Calculated properties

crystal; space group; system; theory; remark; result
interstitial O atom in the vicinity of the a-Al2O3/a-In3GaZn2O8 interface; -; in a-Al2O3, 2.3 Å from interface 1, bonded to 2 O when q = +2 and to 1 Al + 1 In + 1 Zn when q = -2; r²SCAN; "one site in one model; a metastable level in HSE06; the glass itself may hold the carrier; its depth differs with its charge; the same calculation in HSE06 missed its lab check"; thermodynamic transition level ε(-1/-2) relative to the valence band maximum of amorphous In3GaZn2O8 1.01 eV
single interstitial Pd atom in a-Pd80Si20; -; relaxation started from the biggest holes in the network, averaged over sites; PBEsol on r²SCAN geometries; "not checked against measurements; a learned potential made the glass; some hops end in hardly any well"; saddle-point solution energy of the lowest-barrier hop vs. bulk Pd 1.40 eV
the reaction MoBr4* + SiI3* → MoBr3* + SiBrI3* on Si-terminated hexagonal MoSi2(10-11); -; -; harmonic transition-state theory on rev-vdW-DF2; "this method missed its lab check on barriers; the surface itself rearranges; close to its periodic image, so may depend on the cell's size; the path's real top is probably higher; only an estimate, as no saddle converged; further bonds break past the saddle"; log10 kb (s⁻¹ per site, unit coverages) at 300 °C 12.1
cubic GaAs; F-43m; Ga-site Cd at the 90° As-core Shockley partial, Burgers vector 1/6⟨112⟩, line along ⟨110⟩, glide plane (111), core structure: glide set, with the double-period reconstruction, one defect per 16.0 Å of line; HSE06 on r²SCAN geometries; "the same calculation in r2SCAN missed its lab check in Si; includes the potential of a charged line, which depends on the cell"; segregation energy to the dislocation for charge state -1, sign chosen so that positive means attraction 0.74 eV
α-Al2O3; R-3c; C on Al's site next to Mg on Al's site, charge +3, C1 symmetry; PBEsol at r²SCAN's lattice; the ground state's spin is unsure; mean separation of the defect's carbon atom from 3 neighbouring oxygen atoms 1.299 angstrom
m-HfO2; -; Al_Hf–Al_Hf pair, overall spin moment 1 μB when the defect charge is -1, 0 μB when it is -2, metastable arrangement when it is -2; r²SCAN; "one charge is never the lowest (negative U); such values missed their lab check"; "effective harmonic phonon energy of the q = -1 potential energy curve in the -1/-2 configuration coordinate diagram 29 meV; Franck–Condon relaxation energy in charge state -2 after a vertical transition from charge state -1 1.62 eV; SHR in charge state -2, from the geometry of charge state -1 38; effective harmonic phonon energy of the q = -2 potential energy curve in the -1/-2 configuration coordinate diagram 39 meV; PL band width W(0 K) for electron capture by the -1 state 0.55 eV"
H:Si0.5Ge0.5(100)-(2×1) with both atoms of every dimer singly H-terminated; -; "surface Si atom (bonded to Si and 2 Ge, and to Si of the adsorbate; 0.1 Å below the adsorbate-free surface's top heavy atom) beside the adsorbed product of the step Si-H* + Si2Cl6 → Si-Si(SiCl3)Cl2* + HCl (SiCl3 = trichlorosilyl), areal coverage of 0.82 per square nanometer"; r²SCAN on r²SCAN+rVV10 geometries; "one random arrangement of the alloy; the product may have lower forms"; "Q_Bader of Si (ground state) 0.33 e; Bader charge on Si in the core-hole state, including the charge of the hole -1.05 e"
aqueous conversion of [Cr(C2H8N2)2(H2O)2]³⁺ (octahedral, quartet, ligand bound by 4 amine N) to [Cr(C2H9N2)2(OH)2(H2O)2]³⁺ (octahedral, quartet, ligand bound by 2 amine N, protonated at amine N ×2); -; "balanced by liquid water; ligand, in any protonation state: ethylenediamine"; ωB97M-V/SMD//B3LYP-D4 with 12 explicit outer waters and a learned potential's vibrations; "not checked against measurements; unsure by about 10 kJ/mol"; standard-state Gibbs free energy change (25 °C) 9.0 kJ/mol
amorphous SiOCN containing 11 atomic percent hydrogen (modeled as Si40O40N18C10H14); -; reaction Si-O + H2S → Si-SH + H-O of one molecule with one Si-O bond, for one 1.66 Å bond taken as typical, with O (2-fold coordinated by Si, bond angle 120°) displaced from the attacked Si (coordinated to 2 O, 1 N and 1 C); rev-vdW-DF2 on r²SCAN+rVV10 geometries; "not checked against measurements; the glass is a bond-switching model"; energy of the molecular precursor state relative to the gas-phase molecule plus the empty glass 0.15 eV
SiHI2 on the PF3-modified CoSi2(111) slab (silicon termination, initial PF3 surface density 1.8 per nm²); -; 1.12 nm² of surface per periodic cell; rev-vdW-DF2; "this method missed its lab check on clean surfaces; an adsorbed state may be short-lived"; change in adsorption energy relative to the clean surface (positive = weaker binding) -0.02 eV
α-quartz GeO2; P3121; vacancy of Ge next to a vacancy of O, charge +1, spin 1/2, about C1 symmetry, nucleus: O with 1 Ge at 1.77 Å, with the most spin; r²SCAN on HSE06 geometries; in a test radical the isotropic part was over 25% off the all-electron value; "¹⁷O Fermi contact term -93.4 MHz; anisotropic ¹⁷O hyperfine coupling constant b (A∥ = a + 2b) -137 MHz"
initially bare MgO(100) surface with O replaced by 2 Cl (2.8 per nm²); -; recoil ejection of Mg from the surface, outward normal kick of 11.14 eV, Mg site with 1 Mg-O and 3 Mg-Cl bonds to the surface, 0.40 Å down from the uppermost atom, 1.41 nm² surface cell at 0 K, one trajectory; r²SCAN molecular dynamics; -; "Mg kinetic energy perpendicular to the surface at 5.77 fs 10.75 eV; Mg kinetic energy perpendicular to the surface at 11.7 fs 9.93 eV; Mg kinetic energy perpendicular to the surface at 16.88 fs 8.72 eV; Mg kinetic energy perpendicular to the surface at 23.71 fs 6.65 eV; Mg kinetic energy perpendicular to the surface at 31.72 fs 4.48 eV; Mg kinetic energy perpendicular to the surface at 39.74 fs 3.27 eV"
rutile TiO2; -; Fe_Ti, μ_tot(q = -1) = 5 μB, μ_tot(q = -2) = 4 μB; r²SCAN; "depends on the cell's size; from an extrapolated curve; such values missed their lab check"; "Franck–Condon relaxation energy in charge state -2 after a vertical transition from charge state -1 0.48 eV; SHR in charge state -2, from the geometry of charge state -1 8.8"
AlN(0001) surface with three F atoms per four surface Al atoms; -; "surface Al atom (bonded to 3 N, and to S of the adsorbate; 1.8 Å below the adsorbate-free surface's top heavy atom) beside intact adsorbed EtSH, areal coverage of 1.00 per square nanometer"; r²SCAN on r²SCAN+rVV10 geometries; "the slab has an unscreened polarization field; a bond of the surface opens"; "Q_Bader of Al (ground state) 2.37 e; Bader charge on Al in the core-hole state, including the charge of the hole 2.52 e"
interfacial Cl replacing Cu in the CSL-matched θ-CuAl2/TiN (001)/(001) interface with Al-terminated θ-CuAl2; -; A = 0.72 nm² per solute, coincidence lattice of 1:4 surface meshes, azimuthal rotation 0°, TiN strained by 0.3% and 0.3%; r²SCAN; "not checked against measurements; an idealized interface, with no sites tried inside the TiN"; free-surface segregation energy from its most stable form, off the lattice sites beside an empty Cu site, in bulk CuAl2 (negative if bound) (solute on the CuAl2 fracture surface) -3.15 eV
rock salt ZnO with Na on 8.33% of the cation sites and Al on 8.33% of the cation sites; -; stress-free, one quasi-random Zn40Na4Al4O48 cell; HSE06 on r²SCAN+rVV10 geometries; this method missed its lab check; calculated band gap (counting any defect levels) 3.00 eV
zinc-blende InP; F-43m; vacancy of P next to interstitial H, charge +1, spin 1/2, about Cs symmetry, nucleus: P with 4 In at 2.55 to 2.56 Å, 6.46 Å from the atom with the most spin, mean of 2 alike; DD-PBE0 on HSE06 geometries; "this charge is never the stable one; the isotropic part lacks core polarization"; "A_iso(³¹P) 43.2 MHz; ³¹P anisotropic hyperfine coupling constant b (A∥ = a + 2b) 5.04 MHz"
reaction Ti(N(CH3)2)3(Cp)* → Ti(N(CH3)2)3* + (Cp)* on Si-terminated C54-TiSi2(111) precovered with 7.7 CH3 per nm²; -; 1.82 nm² of surface per periodic cell; r²SCAN+rVV10//rev-vdW-DF2; "the same calculation in rev-vdW-DF2 missed its lab check on clean surfaces' barriers; the surface itself rearranges; only an estimate, as no saddle converged; it binds differently on the clean surface"; coverage-induced shift of the transition-state energy from its clean-surface value, both relative to the gas phase 1.65 eV
amorphous Ga-Zn oxide (Ga:Zn = 5:1); -; mean spectrum of 8 random O atoms, defect-free, quenched sample 4, 1 eV broadening, energy scale calibrated to ZnO's measured peak; LAK with a full core hole on r²SCAN geometries; "such values missed their lab check; a learned potential made the glass"; "rising-edge energy at 0.25 Mb in the O K-edge absorption spectrum 532.71 eV; centre of gravity of the oxygen K-edge X-ray absorption spectrum over 528–548 eV 538.83 eV; oxygen K-shell absorption peak energy Ep (only peak) 535.1 eV"
ZnO (P63mc) with Ta on 6.25% of the Zn sites (2.6×10²¹ cm⁻³); -; periodic array of neutral dopants, at the undoped r2SCAN lattice, site symmetry 1, no spin-orbit coupling; LAK on r²SCAN geometries; "not checked against measurements; the host is distorted throughout the cell; another form is close in energy, and other methods may prefer it; its carriers are neither clearly free nor bound"; "mean E − E_VBM of the Ta d level in the CB 4.55 eV; conduction-band Ta d-level bottom (VBM set to zero) 3.58 eV; upper edge of the Ta d level in the conduction band relative to the VBM 5.52 eV; occupancy of the Ta d level in the conduction band 0.0 %; Ta character of the Ta d level in the conduction band 51 %"
cubic Cu; Fm-3m; random substitution of copper by fluorine, 2.9 for every 100 atomic sites of the perfect crystal; PBEsol; many defects may have changed form on relaxing; "density ρ 9.09 g/cm3; ΔV/V0 vs. the defect-free crystal with equal site count (uncertainty ≥ 0.5 percentage points) 0.5 %"
hexagonal La2O3; -; Zn_La, charge +2, spin 3/2, about C3v symmetry, nucleus: Zn with 4 O at 2.00 to 2.06 Å, part of the defect, 3.36 Å from the atom with the most spin; HSE06; "a lower, rearranged state exists; the ground state is unsure; the isotropic part lacks core polarization"; "⁶⁷Zn Fermi contact parameter a -2.13 MHz; ⁶⁷Zn anisotropic hyperfine constant b (A∥ = a + 2b) 0.04 MHz"
short-circuited RuO2(100)/Hf0.5Zr0.5O2(001)/RuO2(100) capacitor with a polar Pca2_1 film and O-terminated electrodes; -; 8 cation planes thick, ordered alloy, rutile RuO2 strained to fit the film, abrupt single-domain model, polarization counted from cubic fluorite, with 1 O added for each outermost cation at its top interface, at the bottom electrode; PBEsol on r²SCAN+rVV10 geometries; "the same calculation in r2SCAN+rVV10 missed its lab check; carriers spilled into the film in r2SCAN+rVV10, so barriers and fields reflect a pinned band edge, not the interface; sensitive to spin; includes any change in the interface's bonding"; change in electron barrier height on polarisation reversal (pointing away from the electrode minus towards it) 1.42 eV
cubic CdTe; F-43m; In_Cd substitutional defect at a 30° Shockley partial with Cd core, Burgers vector 1/6⟨112⟩, line along ⟨110⟩, glide plane (111), core structure: glide set, unreconstructed, one defect per 18.5 Å of line; HSE06 on r²SCAN geometries; "the same calculation in r2SCAN missed its lab check in Si; includes the potential of a charged line, which depends on the cell"; "binding energy to the dislocation (positive = attractive) at a Fermi level 0.38 eV above the VBM -0.18 eV; binding energy to the dislocation (positive = attractive) at a Fermi level 1.46 eV above the VBM 1.12 eV"